Calculated properties

La6CrO12 (R-3); r²SCAN (remark: has imaginary modes); most imaginary phonon frequency -78 cm-1; highest phonon frequency 651 cm-1
SrCa2CrF8 (Pmmm); r2SCAN+U (remark: has imaginary modes); most imaginary phonon frequency -217 cm-1; highest phonon frequency 483 cm-1; highest longitudinal phonon frequency at gamma 483 cm-1
BaErFe4O7 (C2); r2SCAN+U (remark: has imaginary modes); most imaginary phonon frequency -134 cm-1; highest phonon frequency 661 cm-1; highest longitudinal phonon frequency at gamma 648 cm-1
SrLa3VO8 (Cmcm); r²SCAN (remark: has imaginary modes); most imaginary phonon frequency -67 cm-1; highest phonon frequency 892 cm-1; highest longitudinal phonon frequency at gamma 892 cm-1
Ca4InO5 (I4/m); r²SCAN (remark: has imaginary modes); most imaginary phonon frequency -417 cm-1
V5S4 (I4/m); r²SCAN (remark: has imaginary modes); most imaginary phonon frequency -44 cm-1; highest phonon frequency 395 cm-1
Gd2V2O7 (P-1); r2SCAN+U (remark: has imaginary modes); most imaginary phonon frequency -38 cm-1; highest phonon frequency 916 cm-1; highest longitudinal phonon frequency at gamma 914 cm-1
YAg2SbS4 (P2/m); r²SCAN (remark: has imaginary modes); most imaginary phonon frequency -111 cm-1; highest phonon frequency 290 cm-1
ScAl3C3 (P6_3/mmc); r²SCAN (remark: has imaginary modes); most imaginary phonon frequency -88 cm-1; highest phonon frequency 856 cm-1; highest longitudinal phonon frequency at gamma 856 cm-1
GaPO2S2 (C2); r²SCAN (remark: has imaginary modes); most imaginary phonon frequency -39 cm-1; highest phonon frequency 1093 cm-1; highest longitudinal phonon frequency at gamma 1091 cm-1
Mn7C3 (Pnma); r²SCAN (remark: has imaginary modes); most imaginary phonon frequency -51 cm-1; highest phonon frequency 563 cm-1
CaZr4O9 (C2/m); r²SCAN (remark: has imaginary modes); most imaginary phonon frequency -113 cm-1; highest phonon frequency 739 cm-1; highest longitudinal phonon frequency at gamma 739 cm-1
Ca2LaAgS4 (P2/m); r²SCAN (remark: has imaginary modes); most imaginary phonon frequency -26 cm-1; highest phonon frequency 339 cm-1; highest longitudinal phonon frequency at gamma 339 cm-1
ScAlSe3 (Ama2); r2SCAN+rVV10 (remark: has imaginary modes); most imaginary phonon frequency -12 cm-1; highest phonon frequency 434 cm-1; highest longitudinal phonon frequency at gamma 434 cm-1
CaBi2O4 (R3m); r²SCAN (remark: has imaginary modes); most imaginary phonon frequency -151 cm-1; highest phonon frequency 534 cm-1; highest longitudinal phonon frequency at gamma 534 cm-1
Sr3Cr2NbO9 (P-3m1); r2SCAN+U (remark: has imaginary modes); most imaginary phonon frequency -440 cm-1